Crystal	Case	Theory	Remark	Result
silicon-I	F–Au defect pair (Fᵢ–Au_{Si}), Cs configuration, almost trigonal C3v, q = +1	PBEsol at r2SCAN's lattice	further local modes may be missing	bond length r(F–Si) at the defect centre (64-site cell, one-point Brillouin-zone sampling) 1.637 Å
clean (010) face of orthorhombic NiSi (Pnma, shortest axis b)	F atom (bonded to Si of the surface) of reacted CF3 (split into CF2 (on Si) and F (on Si)), coverage = 0.89/nm2	r2SCAN+rVV10	the thin slab distorts; the surface is metastable, as it has a lower form; other products may be lower	bond length between adsorbate F and surface Si 1.61 Å; Δz above the uppermost heavy atom of the adsorbate-free surface 1.6 Å